Calculated properties

* non-crystalline InGaZnO₄ formed by cooling at 270 kelvin per picosecond, O atom (bonded to 3 In and 1 Zn; 2.59 Å from the defect) at an O vacancy (charge +2; the missing O was bonded to 1 In and 2 Ga; nearest metals Ga at 1.6 Å, Ga at 2.1 Å, In at 2.3 Å, In at 3.3 Å and Zn at 3.6 Å): LAK on r²SCAN geometries (remark: such values missed their lab check; a learned potential made the glass; includes a lasting rearrangement of the glass) ¹⁷O quadrupole coupling C_Q (eQV_zz/h) -2.36 MHz
* amorphous indium-zinc oxide (1:1 In:Zn), O atom (bonded to 4 In; 3.05 Å from the defect) at an O vacancy (charge +2; the missing O was bonded to 2 In and 2 Zn; nearest metals Zn at 2.1 Å, In at 2.3 Å, In at 2.5 Å, Zn at 3.0 Å and Zn at 3.1 Å): LAK on r²SCAN geometries (remark: such values missed their lab check; a learned potential made the glass) ¹⁷O quadrupole coupling C_Q (eQV_zz/h) -1.61 MHz
* amorphous indium-zinc oxide (1:3 In:Zn), O atom (bonded to 1 In and 3 Zn at 1.95 to 2.22 Å), defect-free, quenched sample 2: HSE06 on r²SCAN geometries (remark: such values missed their lab check; a learned potential made the glass) ¹⁷O quadrupole coupling C_Q (eQV_zz/h) 1.62 MHz
* amorphous 3:1:1 indium-gallium-zinc oxide, O atom (bonded to 4 In; 2.66 Å from the defect) at interstitial H (charge -1; as H on metal; nearest metals In at 1.8 Å, In at 2.2 Å, Ga at 2.6 Å, In at 2.8 Å and In at 3.4 Å): LAK on r²SCAN geometries (remark: such values missed their lab check; a learned potential made the glass; usually not the lowest form at this charge; includes a lasting rearrangement of the glass) ¹⁷O quadrupole coupling C_Q (eQV_zz/h) 3.05 MHz
* amorphous 4:2:3 indium-gallium-zinc oxide, O atom (bonded to 1 In, 2 Ga and 1 Zn at 1.96 to 2.40 Å), defect-free, quenched sample 5: LAK on r²SCAN geometries (remark: such values missed their lab check; a learned potential made the glass) ¹⁷O quadrupole coupling C_Q (eQV_zz/h) -2.09 MHz
* amorphous In-Ga-Zn oxide (In:Ga:Zn = 1:3:2), O atom (bonded to 2 In and 1 Ga; 2.90 Å from the defect) at interstitial H (charge -1; as a hydroxyl; nearest metals Ga at 2.4 Å, In at 2.7 Å, In at 2.8 Å, Ga at 3.1 Å and Zn at 3.4 Å): HSE06 on r²SCAN geometries (remark: such values missed their lab check; a learned potential made the glass; metals trap two of the electrons, and in HSE06 such forms are almost never as stable as charge +1) ¹⁷O quadrupole coupling C_Q (eQV_zz/h) 5.78 MHz
* amorphous 1:2:1 indium-gallium-zinc oxide, O atom (bonded to 1 In and 3 Ga; 3.13 Å from the defect) at an O vacancy holding one H (charge -1; as H on metal; the missing O was bonded to 1 In and 2 Ga; nearest metals In at 1.6 Å, Ga at 1.7 Å, Ga at 2.0 Å, Zn at 3.4 Å and In at 3.8 Å): LAK on r²SCAN geometries (remark: such values missed their lab check; a learned potential made the glass; metals trap two of the electrons, and in HSE06 such forms are almost never as stable as charge +1) ¹⁷O quadrupole coupling C_Q (eQV_zz/h) -3.27 MHz
* amorphous In-Ga-Zn oxide (In:Ga:Zn = 2:1:1), O atom (bonded to 4 In; 2.95 Å from the defect) at interstitial H (charge +1; as a hydroxyl; nearest metals In at 2.7 Å, In at 2.7 Å, In at 2.8 Å, In at 3.2 Å and Ga at 3.4 Å): LAK on r²SCAN geometries (remark: such values missed their lab check; a learned potential made the glass) ¹⁷O quadrupole coupling C_Q (eQV_zz/h) -1.63 MHz
* amorphous 3:1:2 indium-gallium-zinc oxide, O atom (bonded to 1 In, 1 Ga and 2 Zn; 3.74 Å from the defect) at interstitial H (charge +1; as a hydroxyl; nearest metals Ga at 2.7 Å, In at 2.8 Å, In at 2.8 Å, In at 2.8 Å and Zn at 2.9 Å): LAK on r²SCAN geometries (remark: such values missed their lab check; a learned potential made the glass; includes a lasting rearrangement of the glass) ¹⁷O quadrupole coupling C_Q (eQV_zz/h) 2.97 MHz
* amorphous 1:1:2 indium-gallium-zinc oxide, O atom (bonded to 1 In and 3 Zn at 1.91 to 2.13 Å), defect-free, quenched sample 5: LAK on r²SCAN geometries (remark: such values missed their lab check; a learned potential made the glass) ¹⁷O quadrupole coupling C_Q (eQV_zz/h) -2.25 MHz
* amorphous In-Ga oxide (In:Ga = 1:2), O atom (neighbours Ga at 1.86 Å (which has 5 O), In at 2.04 Å (5 O), In at 2.14 Å (6 O); H at 2.26 Å; 2.26 Å from the defect) at interstitial H (charge -1; as H on metal; nearest metals Ga at 1.5 Å, Ga at 2.1 Å, In at 2.8 Å, Ga at 2.8 Å and In at 2.9 Å): LAK on r²SCAN geometries (remark: such values missed their lab check; a learned potential made the glass; usually not the lowest form at this charge) ¹⁷O quadrupole coupling C_Q (eQV_zz/h) 5.61 MHz, asymmetry parameter η of the electric field gradient tensor 0.50
* amorphous gallium-zinc oxide (1:5 Ga:Zn), O atom (bonded to 4 Zn at 1.93 to 2.05 Å) (the higher in coupling of 2 such), defect-free, quenched sample 2: DFT-r2SCAN (remark: such values missed their lab check; a learned potential made the glass) ¹⁷O quadrupole coupling C_Q (eQV_zz/h) 1.58 MHz, asymmetry parameter η of the electric field gradient tensor 0.89
* amorphous 1:1:4 indium-gallium-zinc oxide, O atom (bonded to 1 In and 3 Zn; 2.77 Å from the defect) at an O vacancy holding one H (charge +1; as H on metal; the missing O was bonded to 1 Ga and 3 Zn; nearest metals Ga at 1.7 Å, Zn at 1.9 Å, Zn at 2.5 Å, Zn at 2.6 Å and Zn at 3.2 Å): LAK on r²SCAN geometries (remark: such values missed their lab check; a learned potential made the glass; includes a lasting rearrangement of the glass) ¹⁷O quadrupole coupling C_Q (eQV_zz/h) -2.49 MHz
* amorphous 5:1:6 indium-gallium-zinc oxide, O atom (bonded to 1 In and 3 Zn; 3.00 Å from the defect) at an O vacancy holding one H (charge -1; as H on metal; the missing O was bonded to 1 In, 1 Ga and 1 Zn; nearest metals Ga at 1.8 Å, Zn at 2.1 Å, In at 2.7 Å, In at 3.0 Å and Zn at 3.0 Å): LAK on r²SCAN geometries (remark: such values missed their lab check; a learned potential made the glass; it may ionize in a larger cell; metals trap two of the electrons, and in HSE06 such forms are almost never as stable as charge +1; includes a lasting rearrangement of the glass) ¹⁷O quadrupole coupling C_Q (eQV_zz/h) 1.40 MHz
* amorphous 10:1:1 indium-gallium-zinc oxide, O atom (bonded to 3 In and 1 Ga; 3.32 Å from the defect) at an O vacancy (charge +2; the missing O was bonded to 2 In and 1 Ga; nearest metals In at 2.0 Å, In at 2.2 Å, Ga at 2.3 Å, In at 3.6 Å and Zn at 3.8 Å): HSE06 on r²SCAN geometries (remark: such values missed their lab check; a learned potential made the glass; includes a lasting rearrangement of the glass) ¹⁷O quadrupole coupling C_Q (eQV_zz/h) 1.46 MHz
* amorphous In₂O₃, O atom (bonded to 3 In at 2.00 to 2.14 Å), defect-free, quenched sample 1: DFT-r2SCAN (remark: such values missed their lab check; a learned potential made the glass) ¹⁷O quadrupole coupling C_Q (eQV_zz/h) 5.29 MHz, asymmetry parameter η of the electric field gradient tensor 0.38